First-principles data

According to DFT-r2SCAN, ordered TiS0.5Se0.5Te (P3m1) (at the lattice parameters of Hf2SSeTe2) has a DOS near EF (about ±0.4 eV) of 0.665 states/eV per atom.
At the HLE17 level, HfSnSe4 (P2/m) shows a DOS near EF (about ±0.4 eV) of 0.247 states/eV per atom.
According to r²SCAN+D3(BJ), In2Al4N3As3 (P3m1) has a DOS near EF (about ±0.4 eV) of 0.049 states/eV per atom.
According to DFT-HSE06, PbSiTe3 (P-31m) has a DOS near EF (about ±0.4 eV) of 0.410 states/eV per atom.
At the rVV10 level, AuPSe2 (Pm) shows a DOS near EF (about ±0.4 eV) of 0.190 states/eV per atom and a highest Γ-point phonon frequency of the simulation cell of 414.2 1/cm.
At the DFT-HSE06 level, Ba4Mn4Sn3Ge (I4mm) (remark: not the ground state) shows a DOS near EF (about ±0.4 eV) of 0.269 states/eV per atom, a spin polarization P close to the Fermi level of -18.54 % and a maximum site-projected spin moment of 4.623 μ_B.
At the r²SCAN-L level, Ti3AgN2 (P63/mmc) (remark: doubtful: the average over energy may be far from the value at the Fermi level itself, and can even change the other way) shows a DOS near EF (about ±0.4 eV) of 0.627 states/eV per atom.
At the vdW-DF3-opt2 level, cobalt digermanide (Cmce) ((100) in-plane biaxial strain of +3%, no out-of-plane cell relaxation) shows a DOS near EF (about ±0.4 eV) of 0.546 states/eV per atom.
At the DFT (LDA) level, SrScPt2Zn (F222) shows a DOS near EF (about ±0.4 eV) of 0.535 states/eV per atom.
At the DFT-PBEsol level, NiSe (Fm-3m) shows a DOS near EF (about ±0.4 eV) of 0.754 states/eV per atom and a highest Γ-point phonon frequency of the simulation cell of 181.8 1/cm.
At the DFT-r2SCAN level, VGe (P213) shows a DOS near EF (about ±0.4 eV) of 0.585 states/eV per atom.
According to OFR2, HgAl2 (Fm-3m) has a DOS near EF (about ±0.4 eV) of 0.247 states/eV per atom.
According to DFT-PBEsol, CuBiTiS4 (Imma) (at the lattice parameters of CuBiHfS4) has a DOS near EF (about ±0.4 eV) of 0.189 states/eV per atom.
According to rVV10, Hf2ZrSe3Te3 (P31m) has a DOS near EF (about ±0.4 eV) of 0.257 states/eV per atom, a Voigt–Reuss–Hill shear modulus of 19.96 GPa, an E_VRH of 49.43 GPa, a highest Γ-point phonon frequency of the simulation cell of 205.9 1/cm, an E_mix (ref. ZrSeTe and HfSeTe, both P3m1) of -0.099 meV atom⁻¹ and a Voigt-Reuss-Hill Poisson ratio ν_VRH of 0.238.
At the DFT-PBEsol level, MnFePt4Ni4 (P2/m) (remark: not the ground state) shows a DOS near EF (about ±0.4 eV) of 1.337 states/eV per atom, a spin polarization P close to the Fermi level of -22.55 %, a Voigt–Reuss–Hill shear modulus of 84.80 GPa, an E_VRH of 225.4 GPa, a highest Γ-point phonon frequency of the simulation cell of 298.3 1/cm and a maximum site-projected spin moment of 3.022 μ_B.
According to HSE06+D3(BJ), ordered WTiS3.5Se0.5 (P3m1) ((0001) in-plane biaxial strain of +3%, no out-of-plane cell relaxation) has a DOS near EF (about ±0.4 eV) of 0.200 states/eV per atom, an E_strain of 26.67 meV atom⁻¹ and a mean in-plane normal stress in the tension-positive convention of 7.619 GPa.
According to DFT-HSE06, Sr3ZnCuO5 (Imm2) has a DOS near EF (about ±0.4 eV) of 0.053 states/eV per atom.
At the DFT (LDA) level, Ga4Al3N5As2 (Cm) shows a DOS near EF (about ±0.4 eV) of 0.074 states/eV per atom.
At the rev-vdW-DF2 level, LaCr2Si2C (P4/mmm) shows a DOS near EF (about ±0.4 eV) of 0.754 states/eV per atom.
At the AM05 level, Cr5Cu (P2/m) shows a DOS near EF (about ±0.4 eV) of 1.000 states/eV per atom.
At the DFT-r2SCAN level, BaO4 (C2/c) shows a DOS near EF (about ±0.4 eV) of 1.046 states/eV per atom.
At the DFT-r2SCAN level, Li2RuGa3 (R-3m) shows a DOS near EF (about ±0.4 eV) of 0.303 states/eV per atom and a highest Γ-point phonon frequency of the simulation cell of 356.3 1/cm.
According to BEEF-vdW, La2CuLiSi2 (Amm2) has a DOS near EF (about ±0.4 eV) of 0.358 states/eV per atom.
According to LDA (VWN), 1T-TiTe2 (P-3m1) has a DOS near EF (about ±0.4 eV) of 0.559 states/eV per atom.